rhombohedral Ti$_{5}$Sn$_{2}$N$_{3}$(10$\bar{1}$4) (R$\bar{3}$m) / DFT-r2SCAN / workfunction: 3.60 eV
tetragonal MnAl$_{4}$(121) (I4/m) / DFT-r2SCAN / workfunction: 4.15 eV
Ca2Cu2Si (C2/c), (110) surface / DFT-r2SCAN / workfunction: 2.22 eV
Au2InGa (P21/m), (11-2) surface / DFT-r2SCAN / workfunction: 4.41 eV
trigonal Mn$_{2}$Fe$_{3}$Al$_{4}$(10$\bar{1}$3) (P$\bar{3}$m1) / DFT-r2SCAN / workfunction: 4.64 eV
tetragonal CaCr$_{4}$C$_{4}$(110) (I4/m) / DFT-r2SCAN / workfunction: 2.07 eV
monoclinic Ba$_{3}$CuGa$_{2}$(010) (C2/c) / DFT-PBEsol / workfunction: 1.94 eV
orthorhombic TaW(110) (Cmmm) / r2SCAN+rVV10 / workfunction: 4.53 eV
trigonal V$_{2}$C(01$\bar{1}$3) (P$\bar{3}$m1) / DFT-PBEsol / workfunction: 4.07 eV
monoclinic Nb$_{2}$VC$_{2}$(010) (C2/m) / DFT-PBEsol / workfunction: 4.19 eV
tetragonal Pt$_{5}$CdAs(001) (P4/mmm) / DFT-r2SCAN / workfunction: 5.27 eV
orthorhombic Hf$_{2}$ZnN(041) (Cmcm) / DFT-r2SCAN / workfunction: 4.03 eV
tetragonal LaMg$_{4}$Cu$_{2}$(001) (P4$_{2}$/mnm) / DFT-r2SCAN / workfunction: 3.60 eV
cubic MgHfIr$_{2}$(210) (Fm$\bar{3}$m) / DFT-r2SCAN / workfunction: 3.90 eV
rock-salt ZrC (Fm-3m), (100) surface / DFT-PBEsol / workfunction: 4.17 eV [experiment: ZrC (Fm-3m): work function 3.8 eV]
tetragonal PbCeN(102) (P4/nmm) / DFT-r2SCAN / workfunction: 3.33 eV
tetragonal HfAl$_{2}$Ge(112) (I4/mmm) / DFT-r2SCAN / workfunction: 4.31 eV
ZrGe2 (Cmcm), (010) surface / r2SCAN+rVV10 / workfunction: 4.33 eV
Nd3MgIn2 (P-3m1), (10-10) surface / DFT-r2SCAN / workfunction: 3.25 eV
cubic Mo$_{3}$Al$_{2}$N(210) (P4$_{1}$32) / DFT-r2SCAN / workfunction: 4.18 eV
cubic Ti$_{2}$VPd(110) (Fm$\bar{3}$m) / DFT-r2SCAN / workfunction: 4.30 eV
tetragonal FeCo$_{4}$Al$_{3}$(104) (P4/mmm) / RPBE / workfunction: 4.66 eV
hexagonal CaYIn(10$\bar{1}$3) (P6$_{3}$/mmc) / DFT-r2SCAN / workfunction: 3.16 eV
hexagonal Ir$_{7}$Sn$_{4}$B$_{3}$(21$\bar{3}$0) (P6$_{3}$/m) / DFT-r2SCAN / workfunction: 4.88 eV
tetragonal Sc$_{5}$Se$_{4}$(110) (I4/m) / DFT-r2SCAN / workfunction: 3.02 eV
hexagonal Ti$_{4}$GeN$_{3}$(10$\bar{1}$2) (P6$_{3}$/mmc) / r2SCAN+rVV10 / workfunction: 3.39 eV
orthorhombic SmMgCo(010) (Cmcm) / DFT-r2SCAN / workfunction: 3.64 eV
tetragonal SmZrPt$_{6}$(112) (P4/mmm) / DFT-r2SCAN / workfunction: 4.65 eV
tetragonal CaAl$_{4}$(101) (I4/mmm) / r2SCAN+rVV10 / workfunction: 3.30 eV
BaRhGe3 (I4mm), (100) surface / DFT-r2SCAN / workfunction: 3.52 eV
tetragonal Zr$_{4}$NbC$_{4}$(001) (I4/m) / DFT-r2SCAN / workfunction: 3.51 eV
hexagonal SrCo$_{2}$Al$_{9}$(11$\bar{2}$0) (P6/mmm), no spin / DFT-r2SCAN / workfunction: 4.06 eV